First-principles data

r2SCAN predicts that Al5P4Sb (Cm) has a volume of 22.1 Å³ per atom. HSE06 predicts that Y2LuCrO (P4/mmm) (at 15 GPa) has a magnetic moment of 0.74 μB per atom. HSEsol gives Fr2KI3 (P-3m1) a calculated band gap of 4.38 eV. mBJ predicts that potassium azide (KN3) (R-3m) (remark: doubtful) has a hole mass (harmonic mean over directions) of 3.849 m_e. BEEF-vdW predicts that In3Te4 (R-3m) (-0.75% uniaxial strain along [1-100]) has a volume of 33.4 Å³ per atom. SevenNet-l3i5 (machine-learned potential) predicts that ZnVGe (P4/nmm) (remark: without LO-TO splitting) has a highest zone-center phonon of 281 cm⁻¹. SevenNet-l3i5 (machine-learned potential) predicts that BeAg2TiS4 (I-42m) has a formation energy of -0.72 eV per atom. AM05 gives CdGaAlSeS2Te (P1) a calculated smallest direct gap of 1.605 eV. r2SCAN gives RbPN2 (Fd-3m) an electron effective mass of 0.43 electron masses. HSE06 predicts that CoNiGe2Si2 (R-3m) has a formation energy of -0.22 eV per atom. PET-OMAD-S (machine-learned potential) gives Ga4Al3N7 (R3m) an elastic constant C44 of 91.93 GPa, a Poisson's ratio (Hill average) of 0.263, a Vickers hardness (empirical estimate) of 15.89 GPa, a longitudinal speed of sound in a polycrystal of 8.136 km/s, a transverse speed of sound in a polycrystal of 4.618 km/s and an elastic Debye temperature of 687.2 K. PBEsol gives ZnAlPO (Pca21) (remark: without LO-TO splitting) a highest zone-center phonon of 622 cm⁻¹.